HSE predicts that MgSbSe2I (C2/m) (uniaxial strain ∥ [100]: -0.8%) has a calculated band gap of 1.90 eV.